First-principles data

SiHCl₃* → SiHCl₂* + Cl* over Si-terminated tetragonal WSi₂(112) in the presence of 4.8 CH₃ per nm² (1.24 nm² cell) was studied in rev-vdW-DF2 (remark: the barrier may be too high, as the path starts above the reactants' lowest state; the layer rearranges into a higher form than its reference, and a lower one may exist), where its d_TS(Si-Cl), breaking bond equals 2.21 Å, its imaginary frequency of the transition state (magnitude, rigid slab) equals 48 1/cm, its net atomic Bader charges summed over the adsorbate in the transition state equals -0.49 e and its zero-point energy correction to the forward activation energy equals -0.03 eV.